Simulation summary

Sn4AuNi2 (space group R-3m)
functional: r2SCAN
remark: not checked against measurements
share of the projected density of states at the Fermi level (Ni s orbitals): 1 %
share of the projected density of states at the Fermi level (Ni p orbitals): 3 %
share of the projected density of states at the Fermi level (Ni d orbitals): 32 %
share of the projected density of states at the Fermi level (Au s orbitals): 3 %
share of the projected density of states at the Fermi level (Au p orbitals): 1 %
share of the projected density of states at the Fermi level (Au d orbitals): 4 %